formula & space group & system & theory & remark & result \\
\hline
isolated Sb adatom on Cu(100) & - & - & DFT (PBEsol) & the same calculation in r2SCAN+rVV10 missed its lab check on barriers & adatom migration barrier for hopping in the most favorable direction 0.695 eV; barrier for replacement of a surface-layer atom by the adatom (exchange process) 0.970 eV \\
gas-phase DEA reaction e⁻ + VBr → V⁻ + Br & - & - & CCSD(T)//ωB97X-D3(BJ) & not checked against measurements; includes a large, rough spin-orbit shift & thermochemical threshold Eth(0 K) 3.17 eV \\
amorphous Si3N4 with 4.3 NH2 and 4.3 NH per nm², carrying the product of Ru(chd)(CO)3 → Ru(chd)(CO)2* + CO & - & reaction Ru(chd)(CO)2* + H2 → RuH(CO)2(chd·H)* (and then RuC8H10O2 leaves to the gas), supercell area 1.16 nm², p_gas = 10 Pa & transition-state theory on ωB97M-V//r2SCAN+rVV10 & not checked against measurements; an upper limit; its edge-sharing tetrahedra may be unusually reactive; one patch of a glass that a learned potential made; the slab has a lower form & log10(net TOF / s⁻¹) at 150 °C, without competing reactions -4.4; log10(net TOF / s⁻¹) at 250 °C, without competing reactions -2.8; log10(net TOF / s⁻¹) at 350 °C, without competing reactions -1.7; log10(net TOF / s⁻¹) at 450 °C, without competing reactions -0.9 \\
Si(100)-(2×1), with one F on each dimer atom & - & one impact of a neutral 25 eV Ar atom, incident along the normal, on a line that passes 1.31 Å from Si 2.5 Å below the top and 0.63 Å from Si 3.9 Å below the top, slab at 0 K, depths below the host's highest atom, negative above it & r2SCAN molecular dynamics & one trajectory, not a mean & E_kin,slab(t = 1.2 fs) 0.00 eV; E_kin,slab(t = 7.1 fs) 0.00 eV; E_kin,slab(t = 13 fs) 0.01 eV; E_kin,slab(t = 19 fs) 0.10 eV; E_kin,slab(t = 25.1 fs) 0.42 eV; E_kin,slab(t = 31.3 fs) 0.75 eV \\
a-SiO2 with an OH site density of 4.1 sites/nm² & - & reaction [CH3O3S]* + HfCp(NMe2)3 → NMe2* + [CH3O3S]Hf(C5H5)(NMe2)2 (HfCp(NMe2)3 = (cyclopentadienyl)tris(dimethylamido)hafnium) at a full inhibitor layer of methanesulfonic acid (bound by MeSO3H + OH* → CH3SO3* + H2O; 3.4 per nm²), less one molecule per cell,, supercell area 1.45 nm², p_gas = 10 Pa & transition-state theory on r2SCAN+rVV10 & not checked against measurements; one patch of a glass that a learned potential made; the slab has a lower form; with estimated vibrations & log10 of the prefactor of the reaction from the adsorbed state in s⁻¹ at 250 °C 8.7; log10 k_fwd (k_fwd in s⁻¹, adsorbed reactant) at 250 °C 1.5 \\
wurtzite GaN & P6_3mc & N_i center, charge 0, spin 1/2, about Cs symmetry, nucleus: N with 1 N at 1.34 Å and 2 Ga at 1.88 to 1.90 Å, part of the defect and with the most spin & HSE06 hybrid DFT & - & ¹⁴N isotropic hyperfine coupling constant 26.2 MHz; dipolar hyperfine coupling T of ¹⁴N (A∥ = A_iso + 2T) 32.3 MHz; ¹⁴N nuclear quadrupole coupling constant -3.11 MHz; asymmetry of the EFG tensor 0.20; net spin within the atom's Voronoi cell 0.623 electrons; s-projected spin magnetization within the atom's PAW sphere 0.017 electrons \\
water-solvated Si(CH3)2(OH)-OSiH3 & - & prior to attack on the bond marked by the dash & B3LYP-D4/C-PCM & - & Si–O distance to the leaving group 1.656 Å \\
wurtzite GaN with Mg on 12.5% of the cation sites and Ge on 12.5% of the cation sites & - & stress-free, one quasi-random Ga36Mg6Ge6N48 cell & r2SCAN+rVV10 & not checked against measurements & cell length a 3.193 Å; unit-cell edge c 5.182 Å \\
AlN in the flat-layer P6_3/mmc-type hexagonal structure (planarity imposed), with Be on 12.5% and Si on 12.5% of cation sites & - & fully relaxed, single Al36Be6Si6N48 SQS & DFT-LDA & not checked against measurements & cell length a 3.212 Å; unit-cell edge c 4.111 Å \\
a free-standing (001) film of 6 cation layers cut from tetragonal (P42/nmc) HfO2 & - & indexed on a 3.6 × 3.6 × 5.2 Å cell, at +3% biaxial strain, bare, held to its symmetry & LDA on r2SCAN+rVV10 geometries & not checked against measurements; keeps its phase only while its symmetry is held & surface energy per unit area (mean of both faces, relative to the equally strained crystal) 1.71 J m-2; energy with respect to strain-free monoclinic bulk (P21/c) 757.0 meV per cation; magnitude of the vacuum potential step across the slab 0.00 eV \\
gas-phase reaction e + TiOI2 → TiOI + I⁺ + 2e & - & - & CCSD(T)//ωB97X-D3(BJ) & not checked against measurements; some of this molecule's thresholds have a large triples correction; includes a large, rough spin-orbit shift & thermochemical threshold Eth(0 K) 13.42 eV \\
gas-phase ion-pair formation e⁻ + Ir(acac)(C4H6) → Ir(C4H6)⁺ + acac⁻ + e⁻ & - & acac: acetylacetonato, ligand: butadiene & PBE0-D3(BJ)//ωB97X-D3(BJ) & not checked against measurements & thermochemical threshold Eth(0 K) 8.70 eV \\
the reaction SiCl2SiCl3* → SiCl3* + SiCl2* on Si-terminated NiSi2(111) & - & - & harmonic transition-state theory on r2SCAN+rVV10//rev-vdW-DF2 & the same calculation in rev-vdW-DF2 missed its lab check on barriers; further bonds break past the saddle & log10 of the forward rate constant in s⁻¹ at 200 °C 5.2; log10 of the forward rate constant in s⁻¹ at 300 °C 6.5; log10 of the forward rate constant in s⁻¹ at 400 °C 7.5; 300 °C reverse rate constant per site at unit coverages, log10(k/s⁻¹) 4.1 \\
loss of NH2⁺ from gaseous AsH(NH2)⁺ to leave neutral AsH & - & - & ωB97M-V//ωB97X-D3(BJ) & not checked against measurements & dissociation energy D_0 6.51 eV \\
Si0.5Ge0.5(100)-(2×1), with one Cl on each dimer atom & - & reaction Cl* + Ge2H6 → H* + GeH2(GeH3)Cl, 1.22 nm² cell & rev-vdW-DF2//r2SCAN+rVV10 & r2SCAN+rVV10 missed its lab check on barriers; a lower path may exist; a lower, reacted state exists; one random arrangement of the alloy & surface reaction barrier starting from the adsorbed state 1.27 eV \\
scission of surface-bound CCCCC into surface-bound CCCC and a carbon adatom on the Ni/Si termination of NiSi(111) & - & - & r2SCAN+rVV10//rev-vdW-DF2 & the same calculation in rev-vdW-DF2 missed its lab check; the surface itself rearranges & reaction barrier measured from the adsorbed reactant 1.88 eV \\
amorphous In-Ga-Zn-O (In:Ga:Zn = 3:1:2) & - & In atom (with a share of the trapped electrons; neighbours O at 2.06, 2.07, 2.17, 2.26 and 2.27 Å; nearest metal In at 3.02 Å; 4.7 Å from the defect) at an O vacancy holding one H (charge -1; as H on metal; the missing O was bonded to 2 In, 1 Ga and 1 Zn; nearest metals Zn at 1.9 Å, Ga at 2.0 Å, In at 2.1 Å, In at 2.4 Å and Ga at 3.4 Å) & r2SCAN meta-GGA & such values missed their lab check, which had only other elements; a learned potential made the glass; it may ionize in a larger cell; metals trap two of the electrons, and in HSE06 such forms are almost never as stable as charge +1 & C_Q(¹¹⁵In) -192 MHz; asymmetry ηQ of the quadrupole coupling tensor 0.55 \\
monoclinic ZrO2, space group P21/c, with Ge substituted on 6.25% of the cation sublattice & - & -2% biaxial strain relative to the polar phase's (111) plane, lowest-energy orientation for this phase, one Zr30Ge2O64 SQS cell & r2SCAN+rVV10 & the monoclinic phase is strongly distorted & mean Born dynamical charge of Ge 4.37 e; mean Born dynamical charge of Zr 5.31 e; mean Born dynamical charge of O -2.62 e \\
TaN & P-6m2 & helium trapped by the tantalum vacancy & RPBE on rescaled r2SCAN geometries & not checked against measurements & base-10 logarithm of the number of vacancies per host atom needed to bind half of the helium atoms at 100 °C -54.2; base-10 logarithm of the number of vacancies per host atom needed to bind half of the helium atoms at 400 °C -30.4; base-10 logarithm of the number of vacancies per host atom needed to bind half of the helium atoms at 800 °C -19.4 \\
N-doped Σ19 (116)[1-10] symmetric tilt grain boundary of bcc Mo & - & 1.63 solutes per nm² of boundary & r2SCAN meta-GGA & this method missed its lab check & solute segregation energy from its most stable site in bulk Mo to the most favourable segregation site (negative for exothermic segregation) -2.09 eV \\
gaseous Co(SiCl3)(CO)4 & - & - & PBE0-D3(BJ) & - & distance from the central Co to the ligand Si atom 2.268 Å; distance from the central Co to the ligand C atom 1.779 Å; central Co atomic charge from intrinsic atomic orbitals 0.57 e; net atomic charge of the central cobalt atom by Bader partitioning 0.34 e \\
amorphous In-Ga-Zn-O (In:Ga:Zn = 1:1:2) & - & In atom (bonded to 4 O and 1 H; to 5 O without the defect; 2.07 Å from the defect) at an O vacancy holding one H (charge +1; as H on metal; the missing O was bonded to 1 In, 1 Ga and 1 Zn; nearest metals Ga at 1.6 Å, In at 2.1 Å, Zn at 2.4 Å, Zn at 3.2 Å and Zn at 3.3 Å) & HSE06 on r2SCAN geometries & such values missed their lab check, which had only other elements; a learned potential made the glass & C_Q(¹¹⁵In) 325 MHz \\
clean Pt(111) & - & MoCl5 adsorbed on a full inhibitor layer of (dimethylamino)trimethylsilane (bound by SiMe3(NMe2) → SiC5H14N* + ½ H2; 1.8 per nm²), less one molecule per cell,, supercell area 1.67 nm², p_gas = 10 Pa & transition-state theory on rev-vdW-DF2//r2SCAN+rVV10 & not checked against measurements; its electronic state is in doubt; with estimated vibrations & log10(equilibrium coverage) of the molecularly adsorbed species at 400 °C, as a fraction of sites and with reactions neglected 0.0 \\
amorphous InGaZnO4 & - & nearest metal to an H on metal at an O vacancy holding one H (charge -1; with two electrons trapped on metals) & HSE06 on r2SCAN geometries & such values missed their lab check; a learned potential made the glass; most sites may ionize in a larger cell; some sites include a lasting rearrangement of the glass; most sites are probably less stable than at charge +1 & mean abs(C_Q) of ⁷¹Ga for 18 sites with Ga as that atom 21.8 MHz; lowest gallium-71 quadrupolar coupling magnitude C_Q across 18 sites where the atom is gallium 8.1 MHz; greatest absolute value of e²qQ/h (C_Q) for ⁷¹Ga among 18 such sites occupied by gallium 35.5 MHz; 1σ spread in the absolute ⁷¹Ga quadrupole coupling constant C_Q across 18 sites where the atom is Ga 7.4 MHz; size of the quadrupole coupling C_Q of ⁷¹Ga (mean over the 11 sites where it's bonded to 3 O and 1 H) 21.0 MHz; size of the quadrupole coupling C_Q of ⁷¹Ga (mean over the 6 sites where it's bonded to 4 O and 1 H) 23.7 MHz \\
atomic H adsorbed on chlorinated α-Al2O3(0001), with 5.1 terminal Cl and 5.1 bridging OH per nm² & - & areal density of adsorbates: 0.73 nm⁻² & r2SCAN+rVV10 & not checked against measurements & binding energy to the surface (negative if bound) -0.22 eV; adsorption energy with respect to 1/2 H2(g) 2.11 eV \\
wurtzite AlN doped with 16.7% B on the cation sites & - & (0001) thin film, in-plane biaxial strain +1%, one Al40B8N48 quasirandom supercell, homogeneous ferroelectric switching along the path through the planar h-BN-like configuration & DFT (PBEsol) & - & spontaneous polarization Ps (half the switched charge along c) 137.4 μC cm⁻² \\
Ru & P6_3/mmc & Zn_Ru center & r2SCAN meta-GGA & - & relaxation volume V_rel calculated with a supercell of 216 lattice sites 0.4 Å3; nearest defect atom–Ru distance 2.67 Å; Bader charge of the Zn defect atom 0.32 e \\
the aqueous oxidation of the Ge-H bond of GeH(SiH3)F-H (a cluster model of SiGe) by H2O2 & - & 3 further explicit waters, etchant at 1 mol/L, multistep oxidation & ωB97M-V/SMD//B3LYP-D4 & this method missed its lab check & reactant-complex free energy at 25 °C, referenced to the free reactants 24.3 kJ/mol; Gibbs free energy change for forming the intermediate adduct from the separated reactants at 25 °C 66.2 kJ/mol; product-complex free energy at 25 °C, referenced to the free reactants -359.7 kJ/mol \\
O3 on Cl-precovered Rh(111) (6.0 Cl/nm²) & - & slab cell with a surface area of 1.01 nm² & r2SCAN+rVV10//rev-vdW-DF2 & the same calculation in rev-vdW-DF2 missed its lab check on clean surfaces; an adsorbed state may be short-lived; it may split as it lands; the slab's lower magnetic state isn't used & ΔE_ads (negative for stable adsorption) -2.48 eV \\
monoclinic ZrO2 (P21/c) missing 1.56% of its O atoms, with the resulting vacancies uncompensated & - & unstrained Zr32O63 supercell & r2SCAN+rVV10 & not checked against measurements & B_VRH 159 GPa; shear modulus G (VRH) 92 GPa \\
rock salt Al0.67Sc0.33N with B on 12.5% of the cation sites & - & stress-free, one quasi-random Al26Sc16B6N48 cell & DFT-LDA & the same calculation in r2SCAN+rVV10 missed its lab check & ΔE relative to wurtzite 55.5 meV per formula unit \\
amorphous In-Ga-Zn-O (In:Ga:Zn = 2:3:1) & - & H atom (neighbours In at 1.80 Å (which has 4 O), Zn at 1.92 Å (4 O); nearest O at 2.66 and 2.70 Å) at an O vacancy holding one H (charge 0; as H on metal; the missing O was bonded to 1 In, 1 Ga and 1 Zn; nearest metals In at 1.9 Å, Zn at 2.1 Å, Ga at 2.3 Å, In at 3.3 Å and In at 3.4 Å) & HSE06 on r2SCAN geometries & not checked against measurements; a learned potential made the glass; it may ionize in a larger cell; this form is never the stable one in HSE06 & ¹H isotropic hyperfine coupling constant 186 MHz; smallest-magnitude eigenvalue of the ¹H hyperfine matrix 181 MHz; principal ¹H hyperfine coupling constant of intermediate magnitude 182 MHz; ¹H hyperfine coupling tensor principal component (largest in magnitude) 193 MHz \\